ScAgV₂O₇ (C2) | PBEsol | heat of formation -2.4 eV atom⁻¹
InAl₃NAs₃ (P3m1) | PET-MAD-S 1.6 (machine-learned potential) | heat of formation -0.3 eV atom⁻¹
Pb3SnHgSe5 (R3m) | LAK (remark: doubtful: it includes the strain energy of another functional's geometry) | heat of formation -0.4 eV atom⁻¹
ordered SnHgSe₀.₅Te₁.₅ (I4/mmm) | r²SCAN | heat of formation -0.2 eV atom⁻¹
ordered Mg₀.₂₅Cd₀.₇₅S₀.₇₅Se₀.₂₅ (Fmmm) | MACE-MPA-0 (machine-learned potential) | heat of formation -0.7 eV atom⁻¹
Ru₂Al₃ (I4/mmm) | AM05 | heat of formation -0.7 eV atom⁻¹
δ-MoN (P63mc) | PBEsol | heat of formation -0.6 eV atom⁻¹; vs measured: MoN (phase not stated): formation enthalpy -70 kJ/mol
ordered MnGa₀.₅Al₀.₅ (P4/mmm) | optB86b-vdW | heat of formation -0.1 eV atom⁻¹
Pb₅Se₅O (C2/m) | MACE-MPA-0 (machine-learned potential) | heat of formation -0.5 eV atom⁻¹
TiSiC₂ (P6₃mc) | r²SCAN | heat of formation -0.3 eV atom⁻¹
ordered Hf₀.₂₅Zr₀.₇₅CoPtIn (P4̄3m) | LDA (remark: doubtful: it includes the strain energy of another functional's geometry) | heat of formation -0.5 eV atom⁻¹
LiCu₂InTiSe₄ (P4̄2m) | PET-OMat-S (machine-learned potential) | heat of formation -0.7 eV atom⁻¹